DFT results

| Formula | Symmetry | System | Functional | Long-time d-shell moment in the paramagnet (maximum over sites) [Bohr magnetons] | Largest instantaneous d-electron local moment [Bohr magnetons] |
|---|---|---|---|---|---|
| tetragonal manganese aluminum | P4/mmm | Al-site Au, 1 of 16 replaced | PBEsol+DMFT | 2.460 | 2.890 |